DFT results

- amorphous SiO2 (1.4 free OH per nm²), ligand transfer O* + NbF5 → O-NbF4* + F*, which hands F to a top Si atom (originally bonded to 4 O), 1.45 nm² slab cell: rev-vdW-DF2//r2SCAN+rVV10 (remark: not checked against measurements; a lower path may exist; one patch of a glass that a learned potential made; the site is in a strained three-membered ring; the surface is metastable, as it has a lower form) activation barrier (from the adsorbed state) 1.11 eV, transition-state energy (relative to the separated reactants) 0.26 eV, reverse barrier 1.45 eV, overall barrier (largest rise from any state to a later one) 1.11 eV
- bare Mo(110), Mo(CO)6 adsorbed on a full inhibitor layer of CF3COOH (bound by CF3COOH → C2OF3* + O* + ½ H2; 3.9 per nm²), 1.54 nm² cell, gas at 10 Pa: transition-state theory on optB88-vdW//r2SCAN+rVV10 (remark: not checked against measurements; with estimated vibrations) log10 of the equilibrium fractional coverage by the intact molecule, ignoring reactions (250 °C) -6.1
- hydroxylated α-Al2O3(0001) with 15.3 bridge-bonded OH per nm², in which 10.2 OH per nm² have been substituted by Br, reaction OH(surface) + HBr(g) → Br(surface) + H2O(g), 1.37 nm² slab cell: rev-vdW-DF2//r2SCAN+rVV10 (remark: not checked against measurements; a rebuilt layer, which a real surface needn't reach) mean reaction energy (from zero up to this coverage) 0.46 eV, mean reaction energy (from 5.1 per nm² up to this coverage) 0.56 eV
- amorphous HfO2 on amorphous SiO2, O atom (bonded to 2 Si at 1.71 to 1.77 Å and 1 Hf at 2.13 Å; 1.5 Å from the defect's centre; 0.7 Å into the amorphous SiO2 from the interface) at an O vacancy (charge +2; 0.3 Å into the amorphous HfO2 from the interface) in a stack: HSE06 ΔSCF (remark: atoms' shifts narrowly missed their lab check; one small model of the interface; includes a wider rearrangement of the stack; atoms move off their sites) core-level O 1s binding-energy shift (relative to the same atom without the defect) 3.52 eV
- orthorhombic Li4Sr3Sb4 (Immm), r2SCAN-relaxed structure, a < b < c: r2SCAN + spin-orbit coupling (remark: without dispersion, so weakly bound layers or chains may lie too far apart) mean Fermi velocity 3.51 ×10⁵ m/s
- P42/nmc-phase Hf0.5Zr0.5O2(100) slab between two Ti-terminated TiN(111) contacts held at the same potential, 8 cation planes thick, ordered alloy, clamped to the polar phase's lattice, pseudocubic indices, fourfold axis in the plane along the polar phase's long axis, rock-salt TiN strained to fit the film, abrupt single-domain model: LDA on r2SCAN+rVV10 geometries (remark: not checked against measurements) out-of-plane electric field in the film (magnitude) 0.0 MV/cm
- the gas-phase reaction TaF5 + H2O → TaF4(OH) + HF: CCSD(T)//PBE0-D3(BJ) (remark: not checked against measurements; the saddle lies below the separated products; the barrier from the reactants' complex may be much higher) activation enthalpy at 298 K (one step, from separated reactants) 1.9 kJ/mol
- gas-phase reaction HfI4 + HOSiH2OSiH2OH → Hf(OSiH2OSiH2OH)I3 + HI, path: proton relay through the neighboring OH; second reactant: a molecular model of a pair of neighbouring silanols; surface modeled: silica: r2SCAN-D4//ωB97X-D3(BJ) (remark: not checked against measurements; the direct proton transfer may be lower) transition-state enthalpy at 298 K (relative to the separated reactants, singlet path, step 1 of 2) -23.7 kJ/mol
- w-GaN(0001) parallel-plate capacitor (RhAl(110) plates, shorted, V = 0), 8 cation layers thick, CsCl-type RhAl strained to match the film, abrupt interfaces, single domain: RPBE on r2SCAN+rVV10 geometries (remark: not checked against measurements; the electrode is strained by up to 7.4%) out-of-plane electric field in the film (negative if it opposes the polarization) 3.8 MV/cm
- bare Si0.5Ge0.5(100), with buckled dimers (p(2×2)) versus amorphous SiO2 with 4.1 OH per nm², initial uptake of SiHCl3 with no inhibitor, precursor pressure of 10 Pa: transition-state theory on optB88-vdW//r2SCAN+rVV10 (no better than guessing on published processes) (remark: r2SCAN+rVV10 missed its lab check on sticking probabilities; first steps on ideal surfaces, not a film's selectivity; one patch of a glass that a learned potential made; the limits are for a further step that takes 1 s or no time; the slab has a lower form; this approach missed its lab check on selectivity) lower limit of log10 of the uptake rate on bare SiGe over that on SiO2 (600 °C) 1.2, upper limit of log10 of the uptake rate on bare SiGe over that on SiO2 (600 °C) 2.8
- amorphous In-Ga-Zn-O (In:Ga:Zn = 3:1:2), O atom (bonded to 1 In and 2 Zn; 3.24 Å from the defect) at interstitial H (charge -1; as H on metal; nearest metals Zn at 1.8 Å, In at 1.9 Å, In at 2.8 Å, Zn at 3.1 Å and Ga at 3.3 Å): LAK on r2SCAN geometries (remark: such values missed their lab check; a learned potential made the glass; usually not the lowest form at this charge) quadrupole coupling C_Q of ¹⁷O 3.80 MHz
- AlEt3 adsorbed on a free monolayer of h-BN, molecular adsorption, coverage 0.74 nm⁻²: HSE06-D3//r2SCAN+rVV10 (remark: not checked against measurements; counts from the monomer, though the vapour can be largely dimers) adsorption energy (negative if bound) -0.73 eV
- SiBr4 + AlH3 → SiHBr3 + AlH2Br (gas-phase ligand exchange): ωB97M-V//ωB97X-D3(BJ) Eckart tunneling factor at the highest transition state (100 °C) 1, Eckart tunneling factor at the highest transition state (200 °C) 1, Eckart tunneling factor at the highest transition state (300 °C) 1, Eckart tunneling factor at the highest transition state (400 °C) 1
- diamond cubic Si (Fd-3m), vanadium (V, which isn't a vacancy) on Si's site, charge -1, spin 1, about Td symmetry, nucleus: V with 4 Si at 2.44 to 2.45 Å, part of the defect and with the most spin: DD-PBE0 on HSE06 geometries net spin on the atom (in its Voronoi cell) 2.040 electrons
- aqueous half-reaction [MoOF5(OH)]²⁻ + H⁺ + e⁻ ⇌ [MoOF5]²⁻ + H2O: PBE0-D3(BJ)/SMD//B3LYP-D4 with no outer waters (remark: the same calculation in ωB97M-V/SMD missed its lab check; the method's mean absolute error on like measurements is 0.38 V) standard reduction potential vs SHE 1.45 V
- gaseous ZrOF⁻, anion of: fluorooxozirconium: ωB97M-V//ωB97X-D3(BJ) ground-state spin multiplicity 1
- cyclo[CH2CH2CH2CHCH2CH2CHCH]* → cod* + H* on Rh(211), cod: 1,5-cyclooctadiene: rev-vdW-DF2 (remark: this method missed its lab check) activation barrier from the adsorbed reactant 0.27 eV
- B2 ScRu (Pm-3m), r2SCAN-relaxed structure: r2SCAN + Boltzmann transport with a constant mean free path (remark: not checked against measurements) transverse orbital magnetoresistance Δρ/ρ (averaged over three axes, with field times mean free path at 100 T nm) 0.81 %, transverse orbital magnetoresistance Δρ/ρ (averaged over three axes, with field times mean free path at 1000 T nm) 21 %, longitudinal orbital magnetoresistance Δρ/ρ (averaged over three axes, with field times mean free path at 100 T nm) 0.17 %, longitudinal orbital magnetoresistance Δρ/ρ (averaged over three axes, with field times mean free path at 1000 T nm) 5.5 %
- the reaction CFCOH* → CFCO* + H* on Cu(111): RPBE//rev-vdW-DF2 (remark: not checked against measurements) reaction energy (each species adsorbed separately) 0.42 eV
- amorphous oxide of Ga and Zn in the atomic ratio 1:1, Ga atom (bonded to 5 O; 2.35 Å from the defect) at interstitial H (charge +1; as a hydroxyl; nearest metals Ga at 2.3 Å, Zn at 2.3 Å, Ga at 2.4 Å, Ga at 2.6 Å and Zn at 2.8 Å): DFT-r2SCAN (remark: such values missed their lab check; a learned potential made the glass) quadrupole coupling C_Q of ⁷¹Ga 11.5 MHz, field-gradient asymmetry η 0.42
- reaction H2* → 2 H* on Ir(111) precovered with 1.2 (MeCp) per nm², slab cell with a surface area of 1.61 nm²: harmonic transition-state theory on r2SCAN+rVV10//rev-vdW-DF2 (remark: the same calculation in rev-vdW-DF2 missed its lab check on clean surfaces' barriers; a stray imaginary mode, so a lower structure may lie near; the saddle is mainly another motion than the bond's breaking) log10 of the forward rate constant in s⁻¹ (200 °C) 11.7, log10 of the forward rate constant in s⁻¹ (300 °C) 11.9, log10 of the forward rate constant in s⁻¹ (400 °C) 11.9, log10 of the backward rate constant in s⁻¹ (300 °C, per site at unit coverages) 5.8, log10 of the reaction probability per collision from the gas (300 °C, if the layer doesn't block it) -0.4
- gas-phase reaction WCp(CO)2(NO) → WCp(CO)2 + NO: a collision-limit estimate on ωB97M-V//PBE0-D3(BJ) (remark: not checked against measurements; unsure, as CCSD(T) disagrees; a ground state's spin is unsure) log10 of an upper bound on the high-pressure rate constant in s⁻¹ (200 °C) -19.0, log10 of an upper bound on the high-pressure rate constant in s⁻¹ (300 °C) -12.3, log10 of an upper bound on the high-pressure rate constant in s⁻¹ (400 °C) -7.5
- monoclinic ZrO2, N_O–C_O center, most stable configuration of each charge state: DFT-r2SCAN (remark: not checked against measurements) relaxation volume (charge +3, Fermi level at the valence band top) 3.0 Å³, relaxation volume (charge +3, Fermi level at the conduction band bottom) 3.3 Å³, slope of the formation energy with tensile biaxial strain in the (001) plane (charge +3, Fermi level at the valence band top) -63 meV/%, slope of the formation energy with tensile strain under uniaxial stress along [100] (charge +3, Fermi level at the valence band top) 47 meV/%
- neutral K atom interacting with a neutral As atom in vacuum, spin-polarized (unrestricted), lowest state found: scalar-relativistic CCSD(T) (remark: unlike r2SCAN's) net number of unpaired spins (0.8 Å apart) 0.00